We ran HSE06 on the (11-20) surface of IrCo3 (space group P-6m2) (6.4 Å film) and found that its calculated band gap is 0.00 eV.
We ran HSE06 on a (100)-oriented orthorhombic BiAlO₃ surface (space group Pnma, no. 62) (10.8 Å thick film) and found that its calculated band gap is 3.52 eV.
When a neutral Hf vacancy defect in trigonal VHfNbC₃ (space group P3m1, no. 156) (24-atom host supercell, chemical potentials taken from the elemental phases) is calculated with PBEsol, the formation energy is 6.95 eV.
We ran r2SCAN on a neutral Si vacancy defect in hexagonal YAuSi (space group P6₃/mmc, no. 194) (24-atom host supercell, chemical potentials taken from the elemental phases) and found that its formation energy is 2.02 eV.
We ran LDA on a Bi-on-Te substitution (next to 3 Mn and 1 Pd) in rhombohedral MnPdTe₂ (space group R3m, no. 160) (1 out of 14) (remark: doubtful: it includes the strain energy of another functional's geometry) and found that its substitution energy is 0.86 eV.
We ran PBEsol on a Bi-on-S substitution (site 3 of 3) in enargite-type Cu₃SbS₄ (1 out of 16) and found that its density of states within about 0.4 eV of the Fermi level is 0.388 states/eV per atom.
We ran r²SCAN+rVV10 on neutral interstitial O in tetragonal Zr₂Co₂Al (space group P4/mbm, no. 127) (30-atom simulation cell) and found that its density of states within about 0.4 eV of the Fermi level is 0.795 states/eV per atom.
We ran PET-OMat-S+D3(BJ) (machine-learned potential) on a Ca-on-Mg substitution (site 3 of 3) in rhombohedral ordered Mg₀.₃₇₅Zn₀.₆₂₅O (space group R3m, no. 160) (1 out of 9) and found that its substitution energy is -0.01 eV.
When trigonal BaBePH (space group P3m1, no. 156) is calculated with r2SCAN, the formation energy is -0.81 eV/atom.
We ran PBEsol on chalcopyrite CdSnSb₂ and found that its volume is 34.3 Å³/atom.
We ran r2SCAN on triclinic Ti₂Co₃NiSiGe₃ (space group P1, no. 1) and found that its volume is 13.4 Å³/atom.
We ran r²SCAN+D3(BJ)-ATM on a Cd-on-Ga substitution in triclinic GaS₂ (space group P1̄, no. 2) (1 out of 12) and found that its calculated widest gap near the Fermi level is 1.065 eV and its calculated gap between filled and empty levels is 0.177 eV.